Within optB88-vdW//rev-vdW-DF2, Al(CH3CH(CH2)CH3)Cp adsorbed on Al/Ir-terminated IrAl(110) (remark: the same calculation in rev-vdW-DF2 missed its lab check) is found to have a ΔE_f (vs. Al(s), CH₄(g), H₂(g)) of 5.19 eV.

Within PBEsol, vacancy-assisted diffusion of substitutional Sn on Ti sites in C54-TiSi₂ (path: the lowest for long-range travel along one line) (remark: a rival form or path lies close; not checked against measurements) is found to have an activation volume for migration (positive when the barrier increases with pressure) of 8.7 Å3, a strain derivative of the migration barrier for biaxial strain in the (001) plane (tensile positive) of -158 meV/% and a strain derivative of the migration barrier for uniaxial stress along [100] (tensile strain positive) of -67 meV/%.

MoO(HCl)N* dissociation to MoON* + HCl* on β-Mo₂N(001) (Mo/N termination) was studied in rev-vdW-DF2 (remark: this method missed its lab check), where its activation energy from the adsorbed reactant equals 0.54 eV.

dissociative electron ionisation of an isolated InFI₂ molecule into InI₂⁺, atomic fluorine and 2 outgoing electrons was studied in CCSD(T)//ωB97X-D3(BJ) (remark: not checked against measurements), where its thermochemical reaction threshold ΔE(0 K) equals 11.87 eV.

the reaction MoCp(CO)(NO)* → MoCp(NO)* + CO* on Mo(110) was studied in optB88-vdW//rev-vdW-DF2 (remark: this method puts whole depositions too far uphill), where its reaction energy E_rxn, non-interacting separate adsorbates equals 0.83 eV.

Within B3LYP-D4/C-PCM with no outer waters, CoF₃(OH)(H₂O)₂⁻ (aq) (octahedral coordination, spin singlet) (remark: a species may have a lower form) is found to have a maximum harmonic frequency ω_max of 3791 1/cm.

LiCu₂Si (Fm3̄m) was studied in r2SCAN (remark: not checked against measurements), where its Si p-orbital share of the PDOS at E_F equals 50 %.

Within ωB97X-D3(BJ), gaseous EtOH (name: ethanol) is found to have a shortest C–H bond length of 1.092 Å, a greatest internuclear distance among the carbon–hydrogen bonds of 1.099 Å, a C–C distance of 1.515 Å, an internuclear distance of the C–O bond of 1.424 Å and an internuclear distance of the O–H bond of 0.960 Å.

the gas-phase reaction Rh(EtCp)(chd) → Rh(cyclo[CH2CHCHCHCHCH]) + cyclo[C(CH2CH3)CHCH2CHCH] (chd: 1,3-cyclohexadiene) was studied in PBE0-D3(BJ) (remark: a bond opens before this saddle, over an unknown barrier), where its transition-state imaginary frequency, given as a positive number equals 1414 1/cm, its TS C···H distance (bond cleavage) equals 1.426 Å, its TS Rh···C distance (bond cleavage) equals 3.015 Å and its C–H distance in the transition state, forming bond equals 1.343 Å.

Within LAK on r²SCAN geometries, an O atom (bonded to 1 In, 1 Ga and 1 Zn; 1.60 Å from the defect) at interstitial H (charge +1; as a hydroxyl; nearest metals Ga at 2.5 Å, In at 2.5 Å, In at 2.6 Å, Ga at 2.7 Å and In at 2.8 Å) in amorphous In-Ga-Zn oxide (In:Ga:Zn = 4:2:3) (remark: such values missed their lab check; a learned potential made the glass) is found to have a ¹⁷O C_Q of -2.33 MHz.

adsorbed CH₃C(C)O on Ru(0001) was studied in r²SCAN+rVV10//rev-vdW-DF2 (remark: the same calculation in rev-vdW-DF2 missed its lab check), where its formation energy relative to CH₄(g), H₂O(g) and H₂(g) equals 2.86 eV.

A Ga atom (neighbours O at 1.81, 1.84 and 1.84 Å; H at 1.65 Å; nearest metal In at 2.97 Å; 1.65 Å from the defect) at an O vacancy holding one H (charge +1; as H on metal; the missing O was bonded to 1 Ga and 3 Zn; nearest metals Ga at 1.7 Å, Zn at 2.0 Å, Zn at 2.3 Å, Zn at 2.6 Å and Ga at 3.8 Å) in amorphous InGaZnO4 of low density (4.75 g/cm³) was studied in HSE06 ΔSCF on r²SCAN geometries (remark: not checked against measurements; a learned potential made the glass; without the cell's charged background, about 0.2 eV higher per unit of positive charge), where its gallium 2p core-level binding energy minus its mean value in the film without defects equals 0.40 eV.

the gas-phase reaction Sn(NEtMe)4 + HF → SnF(NEtMe)3 + HNEtMe was studied in PBE0-D3(BJ), where its absolute value of the TS imaginary frequency equals 206 1/cm, its F···H separation in the TS structure for the bond undergoing scission equals 1.155 Å, its Sn···N separation in the TS structure for the bond undergoing scission equals 2.137 Å, its d(N-H) of the forming bond in the transition state equals 1.246 Å and its d(Sn-F) of the forming bond in the transition state equals 2.771 Å.

Within r²SCAN+rVV10, m-ZrO₂ (space group P21/c) with substitutional La at 12.5% of cation sites and F at 6.25% of anion sites (relaxed lattice parameters and positions (zero stress), one Zr₂₈La₄O₆₀F₄ SQS, no configurational averaging) (remark: not checked against measurements) is found to have a K_VRH of 185 GPa and a shear modulus (Voigt–Reuss–Hill average) of 78 GPa.

Within LDA, wurtzite GaN doped with Ge (12.5% of cation sites), charge-compensated by cation vacancies (4.17% of cation sites) (zero external stress, random alloy modelled by one Ga₄₀Ge₆N₄₈ SQS, no domain walls) (remark: not checked against measurements) is found to have an e33 of 0.85 C/m², an e31 of -0.42 C/m², an e15 of -0.32 C/m² and an effective e31 of a clamped film of -0.62 C/m².

Within r²SCAN+rVV10//rev-vdW-DF2, RhCl(CO)₂* → Rh(CO)₂* + Cl* on Rh(111) precovered with 7.9 CO/nm² (supercell area of 1.01 nm²) (remark: the same calculation in rev-vdW-DF2 missed its lab check on clean surfaces' barriers; an adsorbed state may be short-lived; the barrier may be too high, as the path starts above the reactants' lowest state; the layer rearranges into a higher form than its reference, and a lower one may exist; the slab's lower magnetic state isn't used) is found to have an activation energy from the adsorbed reactant of 0.56 eV.

Within PBE0-D3(BJ)//ωB97X-D3(BJ), the gas-phase dissociation Ge(OEt)2 → Ge(OEt) + OEt (remark: not checked against measurements; a structure keeps a stray imaginary mode) is found to have a dissociation energy at 0 K of 3.73 eV.

gaseous InH(OMe)2 (name: hydridodimethoxoindium) was studied in binary-encounter-Bethe (BEB) theory on Hartree-Fock orbitals with an ωB97M-V threshold (remark: not checked against measurements), where its peak total electron-impact ionisation cross-section equals 13.3 Å² and its electron ionization (EI) cross-section peak energy equals 84 eV.

the reaction Ti(CH3CH(CH3)O)2(NH2)* → Ti(CH3CH(CH3)O)(NH2)* + CH3CH(CH3)O* on N/Ti-terminated TiN(100) was studied in harmonic transition-state theory on RPBE//rev-vdW-DF2, where its log10 k_f(200 °C) in s⁻¹ equals -2.3, its log10 k_f(300 °C) in s⁻¹ equals 0.4, its log10 k_f(400 °C) in s⁻¹ equals 2.3 and its log10 of the site-normalized backward rate constant in s⁻¹ at unit coverages, 300 °C equals 5.8.

Within HSE06 (partly with r²SCAN force constants) + T-matrix and Boltzmann transport, the Li interstitial (Liᵢ) in InAs (q = +1, defect density 1×10²⁰ cm⁻³, RTA at 300 K, without phonon-carrier scattering) (remark: the same calculation in r2SCAN missed its lab check on dopants that give free carriers; the defect's scattering is probably a little low) is found to have a frequency up to which the spectral thermal conductivity integrates to 50% of κ_lat of 1.1 THz and a phonon mean-free-path threshold below which 50% of heat conduction occurs of 460 nm.

The reaction Cl* + BuSH → SBu* + HCl (BuSH = butanethiol) on Cl-terminated α-cristobalite SiO₂(101) (4.9 Cl/nm²) (1.63 nm² surface unit cell, gas-phase pressure of 10 Pa) was studied in transition-state theory on r²SCAN+rVV10 (remark: this method missed its lab check on sticking probabilities), where its Arrhenius activation energy of the surface reaction starting from the adsorbed state at 250 °C equals 1.41 eV, its lg(A/s⁻¹) for the forward reaction of the adsorbed reactant, T = 250 °C equals 11.5, its log10 of the surface reaction rate constant relative to the adsorbed state, k in s⁻¹, T = 250 °C equals -2.1, its log10 of the reverse rate constant in s⁻¹ at 250 °C equals 0.7 and its log10 γ (γ = reaction probability per collision) at 250 °C equals -16.0.

A Ga atom (bonded to 5 O; 3.27 Å from the defect) at an O vacancy holding one H (charge -1; as H on metal; the missing O was bonded to 3 Ga; nearest metals Ga at 1.6 Å, Ga at 1.8 Å, Ga at 2.1 Å, Ga at 3.4 Å and Ga at 3.4 Å) in amorphous Ga-Zn oxide (Ga:Zn = 5:1) was studied in r2SCAN (remark: not checked against measurements; a learned potential made the glass; metals trap two of the electrons, and in HSE06 such forms are almost never as stable as charge +1; without the cell's charged background, about 0.2 eV higher per unit of positive charge; with the core hole its sign may differ), where its initial-state Ga 1s core-level shift (CLS) from the mean Ga binding energy in the defect-free film equals 0.13 eV and its initial-state Ga 1s core-level shift (CLS) from the same atom's binding energy in the pristine structure equals 0.02 eV.

lanthanum- and hydrogen-doped tetragonal ZrO₂ (space group P42/nmc) with La on 6.25% of the cation sites and H on 3.12% of the anion sites (relaxed lattice parameters and positions (zero stress), one Zr₃₀La₂O₆₂H₂ SQS, no configurational averaging) was studied in r²SCAN+rVV10 (remark: not checked against measurements), where its mean high-frequency relative permittivity equals 5.09.

Within HSE06, a Zn substitutional on Al (ZnAl) in Y₃Al₅O₁₂ garnet (24d Wyckoff site with 4 oxygen neighbors, average site–O distance 1.77 Å) (remark: the host's gap may be too narrow; not checked against measurements) is found to have an ε(-/2+) − E_v of 0.83 eV and an E_c − ε(-/2+) of 5.46 eV.

A (3 1 1)-oriented surface of PtAl₂ (Fm3̄m) (outer planes as cut: Al/Al/Pt/Al at depths of 0.0/0.9/1.3/1.8 Å) was studied in optB88-vdW//rev-vdW-DF2 (remark: not checked against measurements), where its surface energy γ (at mid-range chemical potentials) equals 1.51 J/m^2.

Within HSE06, YPdGe (Imm2) (r2SCAN structure, axes a < c < b) is found to have a ρ₀λ product along a (constant mean free path approximation) of 14.8 ×10⁻¹⁶ Ω m², a (ρ₀λ)_b, constant mean free path of 48.2 ×10⁻¹⁶ Ω m², a product of bulk resistivity and electron mean free path for current along c, with constant mean free path of 39.6 ×10⁻¹⁶ Ω m² and a ρλ product (constant mean free path, from the direction-averaged conductivity) of 26.4 ×10⁻¹⁶ Ω m².

Within ωB97M-V/SMD//B3LYP-D4 with 12 explicit outer waters, the [In(CH₅N)(H₂O)₅]3+ cation in aqueous media (octahedral, singlet, ligand bound by 1 amine N; ligand, in any protonation state: methylamine) is found to have a total charge on the outer waters from IAO population analysis of 0.81 e.

A surface N atom (bonded to 2 H and Al, and to Hf of the adsorbate; donating 2 H bonds to N; level with the adsorbate-free surface's top heavy atom) beside the adsorbed product of the step N-H* + N-Hf(NH2)3* → (N)2Hf(NH2)2* + NH3 (earlier: HfCl4 binds at N-H and loses Cl as HCl, then NH3 replaces the grafted group's Cl with NH2, releasing HCl (three times)) on AlN(101̄0) with one NH₂ on each surface Al atom and one H on each surface N atom (coverage = 1.08/nm2) was studied in r²SCAN ΔSCF on r²SCAN+rVV10 geometries (remark: its lab check passed, but had no case like this; the product may have lower forms), where its E_B(N 1s) (adsorbate-free surface E_vac = 0, calibrated to one experimental line) equals 402.36 eV, its XPS chemical shift of N 1s from the substrate component equals 1.49 eV, its initial-state contribution to the N 1s core-level shift relative to the substrate peak equals 0.61 eV and its final-state relaxation term in BE(N 1s) − BE(substrate N 1s) equals 0.88 eV.

tetragonal-phase (P4mm) BaTiO₃(001) with SrO-terminated SrVO₃(001) top and bottom contacts shorted together (17 cation planes thick, ending in TiO2, cubic perovskite SrVO3 strained to fit the film, abrupt single-domain model, planes counted from the interface that the polarization points away from) was studied in r²SCAN+rVV10 (remark: not checked against measurements), where its N(E_F) in cation plane 1 equals 0.070 per eV per cation, its N(E_F) in cation plane 2 equals 0.00089 per eV per cation, its N(E_F) in cation plane 3 equals 0.0077 per eV per cation, its N(E_F) in cation plane 4 equals 8.9e-05 per eV per cation, its N(E_F) in cation plane 5 equals 0.00096 per eV per cation and its N(E_F) in cation plane 6 equals 1.5e-05 per eV per cation.

Within B2GP-PLYP-D3(BJ)//ωB97X-D3(BJ), the Si(SiH₃)F + F channel of gas-phase Si(SiH₃)F₂ dissociation (remark: not checked against measurements) is found to have a dissociation energy at 0 K of 5.44 eV.

Within r²SCAN-D4//ωB97X-D3(BJ), the abstraction PtF₆(g) + CH₃(g) → PtF₅(g) + CH₃F(g) (remark: the same calculation in ωB97M-V missed its lab check on transition metals' reaction enthalpies; strong spin-orbit coupling is left out) is found to have a ΔH_rxn at 298 K of -182.9 kJ/mol.

A surface O atom (bonded to H, and to Si of the adsorbate; donating an H bond to O; 0.8 Å above the adsorbate-free surface's top heavy atom) beside intact adsorbed SiCl4 on hydroxyl-covered MgO(111) bearing 13.1 bridge-bonded OH per nm² (coverage = 1.09/nm2) was studied in r²SCAN ΔSCF on r²SCAN+rVV10 geometries (remark: its lab check passed, but had no case like this; a bond of the surface opens), where its E_B(O 1s) (adsorbate-free surface E_vac = 0, calibrated to one experimental line) equals 535.37 eV, its XPS chemical shift of O 1s from the substrate component equals 3.14 eV, its initial-state contribution to the O 1s core-level shift relative to the substrate peak equals 2.83 eV and its final-state relaxation term in BE(O 1s) − BE(substrate O 1s) equals 0.31 eV.